## orthorhombic Sm4O4Se3 in Amm2, No. 38
r2SCAN results
electronic permittivity: 7.49
ionic permittivity: 14.2
refractive index: 2.74
birefringence: 1.263
reflectance below the gap: 0.216
electronic polarisability: 34.5 Å³ per formula unit

## PdSO3 in P21/m
r2SCAN+rVV10 results
highest phonon frequency: 1157 cm-1
highest longitudinal phonon frequency at gamma: 1157 cm-1
mean phonon frequency: 451 cm-1
Debye temperature of the mean phonon frequency: 866 K
widest phonon gap: 265 cm-1
zero point energy: 84.0 meV/atom